Computed values

Formula	Symmetry	Case	Theory	Remark	Result
fluorinated wurtzite ZnO(10-10), with 11.9 F per nm²	-	ligand transfer F* + CH3OH → OCH3* + HF, which hands OCH3 to a top Zn atom (originally bonded to 4 F and 1 O), 1.34 nm² cell	RPBE//r²SCAN+rVV10	r2SCAN+rVV10 missed its lab check on barriers; a higher saddle may lie on the way; the surface is metastable, as it has a lower form	forward activation barrier starting from the adsorbed reactant 0.26 eV; TS energy relative to separated reactants 0.28 eV; reverse activation barrier relative to the adsorbed products 0.05 eV; overall barrier height with desorption, max(E_j − E_i) for state j after state i 0.28 eV
HfZrO4	Pc	Si on Hf's site next to Si on Hf's site, polar orthorhombic phase, Hf and Zr in alternate (001) planes, charge -1, spin 1/2, about C1 symmetry, nucleus: Hf with 7 O at 2.10 to 2.24 Å, 3.68 Å from the atom with the most spin	r²SCAN on HSE06 geometries	this charge is never the stable one	spin-up minus spin-down electron count in the atom's Voronoi cell 0.010 electrons
W2C	P-31m	Cl trapped at a vacancy of W, Cl next to 3 W and 5 C, host C displaced off the lattice sites	RPBE on rescaled r²SCAN geometries	not checked against measurements	E_b of interstitial Cl to the vacancy (no ZPE, E_b > 0 for attraction) 3.78 eV; vacancy trap binding energy for the chlorine interstitial (attraction positive, r2SCAN ZPVE included) 3.76 eV
a-InGaZnO (In:Ga:Zn = 1:2:1)	-	O atom (neighbours Ga at 1.80 Å (which has 5 O), In at 2.13 Å (5 O), In at 2.25 Å (4 O); 3.41 Å from the defect) at an O vacancy with one H 3.9 Å away (charge -1; as H on metal; the missing O was bonded to 2 Ga and 1 Zn; the metals nearest to the vacant site are Ga at 1.3 Å, Ga at 2.1 Å, In at 2.1 Å, Ga at 3.3 Å and Ga at 3.4 Å)	LAK ΔSCF on r²SCAN geometries	not checked against measurements; a learned potential made the glass; metals trap two of the electrons, and in HSE06 such forms are almost never as stable as charge +1; without the cell's charged background, about 0.2 eV higher per unit of positive charge	O 1s core-level binding energy shift relative to the O average in the defect-free film -1.03 eV
TiSi2	Fddd	random distribution of Rh on the Ti sublattice, 11.9 defects per 100 lattice sites, i.e. 36% of the Ti sublattice	DFT (PBEsol)	-	typical Rh–Rh nearest-neighbor distance 3.38 Å; typical distance d(Rh–Ti) to the closest Ti atom 3.08 Å; typical distance d(Rh–Si) to the closest Si atom 2.46 Å; typical Ti–Ti nearest-neighbor distance 3.15 Å; typical distance d(Ti–Si) to the closest Si atom 2.53 Å; typical Si–Si nearest-neighbor distance 2.49 Å
Ta(110) (clean surface)	-	Cl atom (bonded to 3 Ta of the surface) of reacted ClF3 (split into Cl (on Ta) and 3 × F (on Ta)), adsorbate coverage of 0.81 per nm²	r²SCAN on r²SCAN+rVV10 geometries	other products may be lower	net Bader charge of the chlorine atom in the ground state -0.70 e; Bader atomic charge q(Cl) in the core-hole final state, hole charge counted -0.14 e; Bader electron gain ΔN of the adsorbate in response to core ionization (overestimates the transferred charge) 0.47
alpha-Al2O3	R-3c	Si–Hf complex (Si_Al–Hf_Al), charge -1, spin 1/2, about C3 symmetry, nucleus: Al with 6 O at 1.84 to 1.99 Å, 3.23 Å from the atom with the most spin, mean of 3 alike	r²SCAN on HSE06 geometries	this charge is never the stable one; the isotropic part lacks core polarization	²⁷Al isotropic hyperfine coupling constant -3.80 MHz; ²⁷Al dipolar hyperfine coupling b (A_∥ = a_iso + 2b) 0.53 MHz
a-InGaZnO (In:Ga:Zn = 3:1:1)	-	Zn atom (neighbours O at 1.92, 1.98 and 1.99 Å; H at 1.63 Å; nearest metal In at 3.15 Å; 1.63 Å from the defect) at interstitial H (charge -1; as H on metal; nearest metals Zn at 1.6 Å, In at 1.9 Å, In at 2.3 Å, Zn at 3.0 Å and Zn at 3.5 Å)	r2SCAN meta-GGA	not checked against measurements; a learned potential made the glass; usually not the lowest form at this charge; without the cell's charged background, about 0.2 eV higher per unit of positive charge; with the core hole its sign may differ	initial-state contribution to the Zn 1s binding energy shift from the average over Zn atoms in the defect-free film 0.44 eV; initial-state Zn 1s core-level shift (CLS) from the same atom's binding energy in the pristine structure -0.52 eV
reaction 1/2 [ScCl3]2(g) + 12 Al(CH3)2Cl(g) → Al3Sc(s) + 6 Al(CH3)Cl2(g) + 3 AlCl(g) + 18 CH3(g)	-	-	r²SCAN+rVV10//rev-vdW-DF2	this method missed its lab check, putting depositions too far uphill	reaction energy (electronic) 36.17 eV; reaction free energy at 200 °C with each gas at 1 bar 25.57 eV; reaction free energy at 300 °C with each gas at 1 bar 23.72 eV; reaction free energy at 400 °C with each gas at 1 bar 21.89 eV
GaN	-	Si–Fe complex (Si_Ga–Fe_Ga), charge 0, C1 symmetry, local vibrational mode: the highest of 8, mainly a stretch of N-Si	r2SCAN meta-GGA	-	mode kinetic energy fraction on N at 1.74 Å from the defect's Si 0.68; fractional contribution of the defect's silicon atom to the kinetic energy of the mode 0.25; polar angle θ of the displacement relative to c (defect Si) 70 deg
oxidation by aqueous H2SO5 of the Si–Si bond in silicon modeled as a SiH2F–SiH3 cluster	-	stepwise oxidation by 1 molar preassociated etchant with 3 added explicit waters	ωB97M-V/SMD//B3LYP-D4	this method missed its lab check	gas-phase electronic term ΔE‡_gas of the Gibbs energy of activation at 25 °C 71.1 kJ mol⁻¹; contribution of implicit solvation to the free energy of activation at 25 °C -22.6 kJ mol⁻¹; zero-point correction to the Gibbs free energy barrier at 25 °C -5.7 kJ mol⁻¹; thermal enthalpy correction to ΔG‡ (excluding ZPE) at 25 °C 1.0 kJ mol⁻¹; entropic contribution (−TΔS‡) to the Gibbs free energy of activation at 25 °C 47.7 kJ mol⁻¹
amorphous Sc2O3	-	one Ne atom, at one cell's bottleneck, in a ring of 4 Sc and 4 O atoms, centred 1.92 Å from the nearest atom of the undisturbed glass, closest contact Ne to O 2.16 Å	r²SCAN on r²SCAN+rVV10 geometries	not checked against measurements; a learned potential made the glass	activation energy of permeability (peak of the lowest-barrier path across the glass, gas-phase reference) 2.27 eV; migration barrier from the lowest-energy site to the highest saddle point on the most favorable path through the glass 1.37 eV
BeO	P63mc	wurtzite-type, sheared along [1-100] on (0001) with the remaining stresses relaxed to zero	r2SCAN meta-GGA	-	strain normal to the shear plane at 1.4% shear strain 0.0 %; strain normal to the shear plane at 3.5% shear strain 0.1 %; strain normal to the shear plane at 7% shear strain 0.2 %; strain normal to the shear plane at 10.5% shear strain 0.5 %; strain normal to the shear plane at 14% shear strain 0.8 %; strain normal to the shear plane at 17.5% shear strain 1.1 %
h-BN	P63/mmc	B on N's site next to a vacancy of N, at the measured lattice, charge 0, spin 1/2, about Cs symmetry, nucleus: B with 2 N at 1.43 to 1.46 Å, 3.56 Å from the atom with the most spin	r²SCAN on HSE06 geometries	in a test radical the isotropic part was over 25% off the all-electron value	isotropic ¹¹B hyperfine coupling constant -6.78 MHz; axial part b of the boron-11 hyperfine tensor (where A∥ = a + 2b) 1.23 MHz
first transition state in the aqueous oxidation of the Si-Si bond of SiH(OSiH3)2-SiH3 (a cluster model of silicon's native oxide) by peracetic acid with HF	-	3 further explicit waters, etchant at 1 mol/L, its parts already together, multistep oxidation; at this point: Si-O forms and 3 H transfers	ωB97M-V/SMD//B3LYP-D4	-	WBI of the Si–Si bond to the leaving group 0.94; intrinsic atomic orbital partial charge on the central silicon atom 1.18 e; q_IAO(leaving Si) 0.34 e; Wiberg index of the developing Si···O bond 0.27
baddeleyite (ZrO2)	-	N–La complex (N_O–La_Zr), ground-state structure at each charge state q	DD-r²SCAN	the supercell may bias an open shell's anisotropy; not checked against measurements	lowest principal elastic dipole moment at charge +1 and E_F = E_v (positive sign: defect expands the lattice) 14.0 eV; second-largest principal value of the elastic dipole tensor P_ij at q = +1 with the Fermi level at the valence band edge (positive sign for expansion) 22.6 eV; largest principal value of the elastic dipole tensor in charge state +1 with the Fermi level at the VBM (positive for lattice expansion) 28.9 eV
gallium zinc oxide (amorphous, 1 Ga per 5 Zn)	-	O atom (bonded to 1 Ga and 3 Zn; to 1 Ga and 2 Zn without the defect; 3.01 Å from the defect) at an O vacancy holding one H (charge -1; as H on metal; the missing O was bonded to 1 Ga and 2 Zn; nearest metals Ga at 1.5 Å, Zn at 1.5 Å, Zn at 1.9 Å, Zn at 3.1 Å and Zn at 3.2 Å)	r2SCAN meta-GGA	not checked against measurements; a learned potential made the glass; it may ionize in a larger cell; metals trap two of the electrons, and in HSE06 such forms are almost never as stable as charge +1; without the cell's charged background, about 0.2 eV higher per unit of positive charge; with the core hole its sign may differ	initial-state contribution to the O 1s binding energy shift from the average over O atoms in the defect-free film 0.21 eV; initial-state O 1s core-level shift (CLS) from the same atom's binding energy in the pristine structure 0.35 eV
clean adatom-covered Ge(111)-(2×2) surface	-	neutral Pb atom on Ge's site, lateral cell area of 1.66 nm²	rev-vdW-DF2//r²SCAN+rVV10	r2SCAN+rVV10 missed its lab check	adatom-site segregation energy from layer 6, negative if favorable -1.30 eV; segregation energy from the sixth atomic layer to the top atomic layer (a site that bears an adatom), negative if favourable -0.59 eV; segregation energy L6 → L1 (3-fold), negative = favourable -0.84 eV; segregation energy from the 6th to the 2nd atomic layer, negative if favorable -0.43 eV; 6th-to-3rd-layer segregation energy, negative when segregation is favoured -0.21 eV
glassy LaAlO3	-	one Ne atom	r²SCAN on r²SCAN+rVV10 geometries	not checked against measurements; a learned potential made the glass; in some cells the top is approximate, as no saddle converged	median of E_TS − E_gas for permeation over 5 cells (TS: highest point of the easiest path through the glass, gas: free-gas reference state) 1.95 eV
interstitial H near the interface of amorphous HfO2 on amorphous Al2O3	-	1.0 Å into the amorphous Al2O3 from interface 1, bonded to 1 O at charge +1, bonded to 1 Al + 1 Hf at charge -1	HSE06 hybrid DFT	one site in one model; a metastable level; the H stays a proton, with its electrons on the stack's own atoms; this method missed its lab check; includes rebonding	charge transition level above the a-HfO2 VBM for -1 → 0, at the fixed geometry of the initial charge state 0.16 eV; Franck-Condon shift in the final state of the -1 → 0 charge transition 2.32 eV; offset ΔQ of the potential energy minima in the configuration coordinate diagram, 0/-1 8.5 amu^½ Å
free-standing α-PbO2-type (Pbcn) GeO2(001) slab with 6 cation layers	-	4.3 × 5.3 × 4.8 Å cell setting, 2×1 lateral supercell, uptake of 2 HF per 46 Å² of each surface	r²SCAN+rVV10	not checked against measurements	average bond length in cation layer 1 from the surface (averaged over both surfaces) 1.866 Å; average bond length in cation layer 2 from the surface (averaged over both surfaces) 1.887 Å; average bond length in cation layer 3 from the surface (averaged over both surfaces) 1.892 Å
(10-10) LaCl3	-	reaction La* + 3 Cl* + 2 H2(g) → La vacancy + LaH2Cl(g) + 2 HCl(g) at a top La atom (originally bonded to 8 Cl), A = 1.96 nm² per surface cell	rev-vdW-DF2//r²SCAN+rVV10	r2SCAN+rVV10 missed its lab check on which materials etch	overall ΔE per removed atom 9.37 eV
Al7BN8	Cm	Gd at the B position (Gd_B), chemically ordered alloy	r²SCAN with HSE06 band edges + a polaron self-interaction correction	the carriers may be the host's own; the host's gap may be too narrow; 4f levels left out	(0/+) donor level above the valence band 0.19 eV; (0/+) donor level below the conduction band 4.90 eV
HfSiO4	I41/amd	H–B complex (H_i–B_Si), charge +1, spin 1/2, about C1 symmetry, nucleus: B with 4 O at 1.41 to 1.58 Å, part of the defect, 1.55 Å from the atom with the most spin	r²SCAN on HSE06 geometries	in a test radical the isotropic part was over 25% off the all-electron value	isotropic ¹¹B hyperfine coupling constant -20.9 MHz; axial part b of the boron-11 hyperfine tensor (where A∥ = a + 2b) 2.72 MHz